4H-SiC (space group P63mc), P on Si's site next to a vacancy of Si, in the lowest form on its migration path | HSE06 hybrid DFT (remark: a rival form or path lies close; not checked against measurements) | relaxation volume ΔV_rel of the -2 charge state, Fermi energy at the valence band edge: 1.3 Å^3 | defect relaxation volume in charge state -2 at EF = E_CBM: 0.6 Å^3
ferroelectric orthorhombic HfO2, vacancy on the O sublattice next to N at the O position, in the lowest-lying minimum on its diffusion path | DFT (PBEsol) (remark: a rival form or path lies close; not checked against measurements) | relaxation volume ΔV_rel of the +1 charge state, Fermi energy at the valence band edge: 1.4 Å^3 | defect relaxation volume in charge state +1 at EF = E_CBM: 3.2 Å^3